r2SCAN+rVV10//rev-vdW-DF2 predicts that the CH$_{3}$NHCH/Mo(110) adsorption system (remark: the same calculation in rev-vdW-DF2 missed its lab check) has a formation energy (against CH4(g), NH3(g) and H2(g)) of 1.11 eV. r2SCAN+rVV10 predicts that Ti_4 on clean α-Al$_{2}$O$_{3}$(0001) (most stable isomer lying flat on the surface) (remark: the flat form isn't level) has a shortest Ti-Ti distance within the cluster of 2.44 Å, a shortest distance to a surface O atom of 2.10 Å, a net Bader charge on the cluster of 2.83 e, a net Hirshfeld spin moment on the cluster of 1.3 μB and an adhesion energy against the free cluster frozen in this shape (positive if bound) of 10.13 eV. scalar-relativistic ωB97M-V predicts that a pair of neutral Rb and Pd atoms in vacuum (lowest electronic state found, relative to the separated-atom limit) (remark: not checked against measurements) has an interaction energy (2.2 Å apart) of -0.178 eV and an interaction energy (2.4 Å apart) of -0.677 eV. PBE0-D3(BJ)//ωB97X-D3(BJ) predicts that the gas-phase ion-pair formation e⁻ + HNEt2 → CH3CH2NHCH2CH2⁺ (rearranged) + H⁻ + e⁻ (parent molecule: diethylamine) (remark: not checked against measurements) has a thermochemical threshold energy at 0 K of 8.37 eV. RPBE//rev-vdW-DF2 gives H abstraction from adsorbed cyclo[C(CCH$_{2}$)CHCHCHCH] giving adsorbed cyclo[C(CCH$_{2}$)CCHCHCH] and adsorbed H on Ru/Si-terminated CsCl-type RuSi(110) (remark: not checked against measurements) a reaction energy (each species adsorbed separately) of -0.15 eV. HSE06 on r2SCAN geometries predicts that a Ga atom (bonded to 4 O at 1.79 to 1.90 Å) in amorphous In-Ga-Zn-O (In:Ga:Zn = 2:1:1) (pristine, quenched model 7) (remark: such values missed their lab check; a learned potential made the glass) has a quadrupole coupling C_Q of ⁷¹Ga of -16.7 MHz. r2SCAN-D4//ωB97X-D3(BJ) predicts that the gas-phase ligand exchange RuOF4 + Si2H6 → RuH(O)F3 + SiH3SiH2F (remark: not checked against measurements; a species has a lower, rearranged form) has a reaction enthalpy at 298 K of -127.4 kJ/mol. RPBE//r2SCAN+rVV10 gives the reaction O-H* + Hf(NEtMe)4 → O-Hf(NEtMe)3* + HNEtMe (first ligand exchange) on hydroxylated monoclinic ZrO2(001), with 7.5 bridging OH per nm² (1.07 nm² cell) (remark: r2SCAN+rVV10 missed its lab check on barriers) an overall barrier (largest rise from any state to a later one, desorption included) of 1.81 eV.